DFT (r2SCAN) predicts that an O atom (bonded to 1 Ga and 3 Zn; 2.71 Å from the defect) at an O vacancy (charge +2; the missing O was bonded to 2 Ga and 1 Zn; nearest metals Zn at 1.8 Å, Ga at 2.2 Å, Ga at 2.3 Å, Zn at 2.9 Å and Zn at 3.4 Å) in amorphous InGaZnO4 (remark: not checked against measurements; a learned potential made the glass; without the cell's charged background, about 0.2 eV higher per unit of positive charge; with the core hole its sign may differ) has an initial-state O 1s binding-energy shift (relative to its element's mean in the defect-free film) of 0.14 eV and an initial-state O 1s binding-energy shift (relative to the same atom without the defect) of 0.07 eV.